Within HSE06 on r²SCAN geometries, an In atom (neighbours O at 2.05, 2.17, 2.18, 2.19, 2.29 and 2.60 Å; nearest metal Zn at 3.14 Å; 4.47 Å from the defect) at an O vacancy (charge +1; the missing O was bonded to 2 Ga and 1 Zn; nearest metals Ga at 1.8 Å, Ga at 1.8 Å, Zn at 2.2 Å, Ga at 3.2 Å and In at 3.4 Å) in reduced-density amorphous InGaZnO4 (ρ = 5.24 g cm⁻³) (remark: not checked against measurements; a learned potential made the glass; this method's Ga and In couplings were 30 to 70% too small in two measured radicals; the isotropic part lacks core polarization; this form is never the stable one in HSE06) is found to have an isotropic ¹¹⁵In hyperfine coupling of 80.7 MHz, a principal ¹¹⁵In hyperfine value (smallest in size) of 78.2 MHz, a principal ¹¹⁵In hyperfine value (middle in size) of 78.3 MHz and a principal ¹¹⁵In hyperfine value (largest in size) of 85.5 MHz.